amorphous Si3N4 with surface densities of 4.3 NH2 and 4.3 NH per nm², reaction N-H* + Si(nPr)(OMe)3 → N-Si(nPr)(OMe)2* + MeOH (Si(nPr)(OMe)3 = trimethoxy(propyl)silane), 1.16 nm² cell, gas at 10 Pa; transition-state theory on rev-vdW-DF2//r2SCAN+rVV10 (remark: this method missed its lab check on sticking probabilities; its edge-sharing tetrahedra may be unusually reactive; one patch of a glass that a learned potential made; the slab has a lower form); Arrhenius activation energy of the surface reaction starting from the adsorbed state at 250 °C: 1.22 eV; log10(k/s⁻¹) from the adsorbed state at 250 °C: -0.8; log10 of the back-reaction rate constant in s⁻¹ at 250 °C: 0.7; log10 of the reaction probability at 250 °C: -13.7
bare (110) face of tungsten, reaction benzotriazole → C6H5N3* (with its ring open), 1.13 nm² cell, gas at 10 Pa; transition-state theory on r2SCAN+rVV10 (remark: this method missed its lab check on sticking probabilities); Arrhenius activation energy of the surface reaction starting from the adsorbed state at 250 °C: 0.10 eV; log10(A / s⁻¹) for the reaction from the adsorbed state at 250 °C: 13.3; log10(k/s⁻¹) from the adsorbed state at 250 °C: 12.3; log10 of the back-reaction rate constant in s⁻¹ at 250 °C: 2.0; log10 of the reaction probability at 250 °C: 0.0
bare (0001) face of ruthenium, reaction [C4H10O3P]H* + Ru(EtCp)(dmpd) → [C4H10O3P]Ru(EtCp)* + Hdmpd (Ru(EtCp)(dmpd) = (2,4-dimethylpentadienyl)(ethylcyclopentadienyl)ruthenium) at a full inhibitor layer of butylphosphonic acid (bound by BuPO3H2 → PC4H10O3* + ½ H2; 5.7 per nm²), 1.57 nm² cell, gas at 10 Pa; transition-state theory on optB88-vdW//r2SCAN+rVV10 (remark: not checked against measurements; from a constrained structure, not a true saddle; the reference layer relaxed to a lower form; with estimated vibrations); Arrhenius activation energy of the surface reaction starting from the adsorbed state at 250 °C: 6.97 eV; log10(k/s⁻¹) from the adsorbed state at 250 °C: -53.1; log10 of the reaction probability at 250 °C: -65.5
methylated amorphous SiO2 with 2.8 × 10¹⁴ Si-CH3/cm² and 1.4 × 10¹⁴ OH/cm² (SiOCH model), reaction O-H* + Ru(EtCp)(NC4H4) → O-Ru(EtCp)* + pyrrole (Ru(EtCp)(NC4H4) = (ethylcyclopentadienyl)(pyrrolyl)ruthenium), 1.45 nm² cell, gas at 10 Pa; transition-state theory on optB88-vdW//r2SCAN+rVV10 (remark: r2SCAN+rVV10 missed its lab check on sticking probabilities; one patch of a glass that a learned potential made; the slab may have a lower form); Arrhenius activation energy of the surface reaction starting from the adsorbed state at 250 °C: 1.11 eV; log10(k/s⁻¹) from the adsorbed state at 250 °C: 1.6; log10 of the back-reaction rate constant in s⁻¹ at 250 °C: 8.5; log10 of the reaction probability at 250 °C: -8.2
bare TiN(100), reaction MoCl5 → MoCl4* + Cl* at a full inhibitor layer of hexanethiol (bound by HexSH → C6H13S* + ½ H2; 5.6 per nm²), less one molecule per cell,, 1.78 nm² cell, gas at 10 Pa; transition-state theory on optB88-vdW//r2SCAN+rVV10 (remark: not checked against measurements; from a constrained structure, not a true saddle; the adsorbed precursor is ionized, so this holds only at about one per cell; the inhibitors move aside, over an unknown barrier; the top may be a constrained point on the way into the layer; with estimated vibrations); Arrhenius activation energy of the surface reaction starting from the adsorbed state at 400 °C: 0.61 eV; log10(k/s⁻¹) from the adsorbed state at 400 °C: 7.6
a-HfO2 with 6.7 F/nm², reaction aniline → NHPh* + H* (by N-H scission), 1.19 nm² cell, gas at 10 Pa; transition-state theory on HSE06-D3(BJ)//r2SCAN+rVV10 (remark: r2SCAN+rVV10 missed its lab check on sticking probabilities; includes a rearrangement of the surface; one patch of a glass that a learned potential made; the slab has a lower form; with estimated vibrations); Arrhenius activation energy of the surface reaction starting from the adsorbed state at 250 °C: 1.26 eV; log10(k/s⁻¹) from the adsorbed state at 250 °C: 0.4; log10 of forward reaction events per site per second at 250 °C, disregarding the reverse reaction: 0.4
bare (110) face of molybdenum, reaction CF3C2H4SH → C3H4F3S* + H* (by S-H scission), 1.12 nm² cell, gas at 10 Pa; transition-state theory on optB88-vdW//r2SCAN+rVV10 (remark: r2SCAN+rVV10 missed its lab check on sticking probabilities); Arrhenius activation energy of the surface reaction starting from the adsorbed state at 250 °C: 0.19 eV; log10(k/s⁻¹) from the adsorbed state at 250 °C: 10.7; log10 of the back-reaction rate constant in s⁻¹ at 250 °C: -4.4; log10 of the reaction probability at 250 °C: 0.0
non-crystalline Al2O3 with 7.2 surface OH groups per square nanometer, reaction OctPO3H2 → C8H18O3P* + H* (by O-H scission; OctPO3H2 = octylphosphonic acid), 2.22 nm² cell, gas at 10 Pa; transition-state theory on rev-vdW-DF2//r2SCAN+rVV10 (remark: this method missed its lab check on sticking probabilities; includes a surface proton's move; one patch of a glass that a learned potential made; other bonds change too; the slab has a lower form); Arrhenius activation energy of the surface reaction starting from the adsorbed state at 250 °C: 0.65 eV; log10(k/s⁻¹) from the adsorbed state at 250 °C: 6.7; log10 of forward reaction events per site per second at 250 °C, disregarding the reverse reaction: 4.2